DFT results

LiAs (space group P2$_{1}$/c, No. 14), (001) face, 9.4 Å film by PBEsol → computed E$_{g}$ 0.87 eV
Sn$_{6}$Co$_{4}$VMn (space group Immm, No. 71) by r2SCAN → computed E$_{g}$ 0.00 eV
Ge$_{3}$C (space group Imm2, No. 44), (010) face, 11.8 Å film by PBEsol → computed E$_{g}$ 0.00 eV
In$_{2}$NiPd (space group Fm$\bar{3}$m, No. 225) by TM → computed E$_{g}$ 0.00 eV
ZnCr$_{2}$C (space group R$\bar{3}$m, No. 166) by PBEsol → computed E$_{g}$ 0.00 eV
Ru$_{3}$Nb$_{2}$Ti (space group P$\bar{3}$m1, No. 164), (11$\bar{2}$0) face, 4.4 Å film by HSE12 → computed E$_{g}$ 0.00 eV
Ga$_{6}$LaCa$_{2}$ (space group P6/mmm, No. 191), (10$\bar{1}$0) face, 6.4 Å film by WC → computed E$_{g}$ 0.00 eV
ZnCuPt$_{2}$Sc$_{4}$ (space group R$\bar{3}$m, No. 166), (11$\bar{2}$0) face, 4.6 Å film by HISS → computed E$_{g}$ 0.00 eV